First-principles data

Task: estimate the SevenNet-l3i5 (machine-learned potential) result for SrMnGa3 (Pm-3m).
Answer: formation energy per atom -0.32 eV/atom

Task: estimate the PET-MAD-S 1.6 (machine-learned potential) result for Ga5N2Sb3 (Cm).
Answer: formation energy per atom 0.01 eV/atom

Q: What does HSE06 give for IrAg2CuAl4 (P3m1) (remark: doubtful: it includes the strain energy of another functional's geometry)?
A: The formation energy per atom is -0.33 eV/atom.

Task: estimate the PBEsol result for cubic WTiCu₆Se₈ (#216).
Answer: formation energy per atom -0.38 eV/atom

Task: estimate the rev-vdW-DF2 result for hexagonal GaAuSeTe (#187).
Answer: formation energy per atom -0.06 eV/atom

Q: What does optPBE-vdW give for orthorhombic Ga₂ZnGd₉ (#65) (remark: doubtful: it includes the strain energy of another functional's geometry)?
A: The formation energy per atom is -0.23 eV/atom.

Q: What does LDA give for trigonal WTi₂S₂Se₄ (#156) (remark: doubtful: it includes the strain energy of another functional's geometry)?
A: The formation energy per atom is -0.96 eV/atom.

Task: estimate the MACE-MPA-0 (machine-learned potential) result for monoclinic CeK₃P₂S₈ (#14).
Answer: formation energy per atom -1.07 eV/atom

Task: estimate the SCAN result for tetragonal Sn₂LaNaO₆ (#123) (remark: doubtful: it includes the strain energy of another functional's geometry).
Answer: formation energy per atom -2.39 eV/atom

Q: What does TM give for MoRh4 (I4/mmm) (remark: doubtful: it includes the strain energy of another functional's geometry)?
A: The formation energy per atom is -0.08 eV/atom.

Task: estimate the PBEsol result for Mg3Pd4Hg2 (P-3m1).
Answer: formation energy per atom -0.49 eV/atom

Task: estimate the r²SCAN result for rhombohedral Pb₄P₅N₃ (#146).
Answer: formation energy per atom 0.19 eV/atom

Task: estimate the WC result for orthorhombic Sb₂Al₃PAs₄ (#44).
Answer: formation energy per atom -0.03 eV/atom

Task: estimate the PBEsol result for tetragonal Li₃Ba₂Se₂Te₂ (#139).
Answer: formation energy per atom -1.22 eV/atom

Task: estimate the TPSS result for monoclinic VNbB₆ (#8) (remark: doubtful: it includes the strain energy of another functional's geometry).
Answer: formation energy per atom -0.43 eV/atom

Q: What does LAK give for HgPb4S3Se2 (I4/mmm)?
A: The formation energy per atom is -0.57 eV/atom.